Calculated properties

Compound, Symmetry, System, Functional, Remark, Result
In3Ga5P5As3, Pmm2, "neutral As vacancy (next to 2 Ga and 2 In), 32-atom cell", HSE06, doubtful, M_tot per cell 0.000 Bohr magnetons; maximum local spin moment 0.000 Bohr magnetons
Mg3CdZn2Se6, Cm, "P_Se (site 2 of 6), substitution level 1/18", BEEF-vdW, -, M_tot per cell 0.998 Bohr magnetons; maximum local spin moment 0.266 Bohr magnetons
Cs2MoCl4Br2, I4/mmm, "Ba substituting for Cs, 1 in 8", r2SCAN+D3(BJ)-ATM, -, M_tot per cell 9 Bohr magnetons; maximum local spin moment 1.700 Bohr magnetons
osmium tetrabromide (OsBr4), Cmmm, "Fe_Os, substitution level 1/6", rev-vdW-DF2, "doubtful: the moment doesn't fit the electron count, so bands are partly filled on this k-mesh", M_tot per cell 1.787 Bohr magnetons; maximum local spin moment 3.166 Bohr magnetons
Y2Sc3GaN6, C2/m, "neutral V_Sc (site 1 of 2), 36-site supercell", r2SCAN+D3(BJ), "doubtful: the moment doesn't fit the electron count, so bands are partly filled on this k-mesh", M_tot per cell 1.889 Bohr magnetons; maximum local spin moment 0.171 Bohr magnetons
ScSbO4, I41md, "neutral V_Sb, 24-site supercell", PBEsol, -, M_tot per cell 5 Bohr magnetons; maximum local spin moment 0.906 Bohr magnetons
Li3UO4, I4/mmm, "neutral U vacancy, 40-atom cell", MS1, -, M_tot per cell 1 Bohr magnetons; maximum local spin moment 0.373 Bohr magnetons
beta-CuCNS, P63mc, "I_S, substitution level 1/8", PBEsol, -, M_tot per cell 1 Bohr magnetons; maximum local spin moment 0.353 Bohr magnetons
germanium diselenide (GeSe2), I-42d, "Cr_Ge, substitution level 1/10", r2SCAN+rVV10, -, M_tot per cell 2 Bohr magnetons; maximum local spin moment 2.222 Bohr magnetons
spinel GeCu2O4, -, "Zn_Cu, substitution level 1/8", r²SCAN, not the ground state; doubtful: two programs disagree under PBEsol, M_tot per cell 7 Bohr magnetons
Sc2GaAl2N5, Imm2, "neutral Al vacancy (site 2 of 2), 50-atom cell", r²SCAN, -, M_tot per cell 3 Bohr magnetons; maximum local spin moment 0.652 Bohr magnetons
KNaPb2Br6, R3, "Sb_Pb (site 1 of 2), substitution level 1/6", LDA, -, M_tot per cell 1 Bohr magnetons; maximum local spin moment 0.660 Bohr magnetons
CuZn2AlS4, I-42m, "Pb substituting for Al, 1 in 5", PBEsol, -, M_tot per cell 0.926 Bohr magnetons; maximum local spin moment 0.110 Bohr magnetons
In4Ga4Se7Te, Pm, "Pb_In (site 1 of 4), doped with 12.5% lead", rVV10, doubtful, M_tot per cell 0.183 Bohr magnetons; maximum local spin moment 0.029 Bohr magnetons
Fe5Co7, P3m1, "Ir_Co (site 7 of 7), doped with 4.76% iridium", r²SCAN, doubtful: the result may owe much to the strain of another method's geometry, M_tot per cell 73.69 Bohr magnetons; maximum local spin moment 2.680 Bohr magnetons
AlPO4, Cmcm, "Sn substituting for P, 1 in 8", vdW-DF2, -, M_tot per cell 1.001 Bohr magnetons; maximum local spin moment 0.264 Bohr magnetons
Rh2O3(II)-type alumina, -, "vanadium-on-Al substitution, doped with 6.25% vanadium", SCAN, -, M_tot per cell 2 Bohr magnetons; maximum local spin moment 1.837 Bohr magnetons
CuSiO3, Pmma, "Ti substituting for Si, 12.5% Ti", PBEsol, not the ground state, M_tot per cell 8 Bohr magnetons; maximum local spin moment 0.687 Bohr magnetons
CaTi2O4-type magnesium aluminate, -, "Hg_Al, substitution level 1/12", LDA, -, M_tot per cell 1 Bohr magnetons; maximum local spin moment 0.248 Bohr magnetons
Y3CuSiSe7, P63, "neutral Y vacancy, 24-atom cell", r²SCAN, "doubtful: the moment doesn't fit the electron count, so bands are partly filled on this k-mesh", M_tot per cell 0.797 Bohr magnetons; maximum local spin moment 0.230 Bohr magnetons
Mg2Zn2S3Se, R3m, "Cu_Zn (next to 4 S), substitution level 1/8", EV93, -, M_tot per cell 1.008 Bohr magnetons; maximum local spin moment 0.391 Bohr magnetons
wurtzite magnesium telluride, -, "As_Mg, substitution level 1/18", optB88-vdW, -, M_tot per cell 0.998 Bohr magnetons; maximum local spin moment 0.302 Bohr magnetons
CsFeF4, P4/nmm, "neutral V_Cs (site 1 of 2), 24-site supercell", PBEsol, "not the ground state; doubtful: the moment doesn't fit the electron count, so bands are partly filled on this k-mesh", M_tot per cell 18.77 Bohr magnetons; maximum local spin moment 3.920 Bohr magnetons
Al6N5As, R3, "Ge_As, substitution level 1/4", r2SCAN+D3(BJ), -, M_tot per cell 1 Bohr magnetons; maximum local spin moment 0.218 Bohr magnetons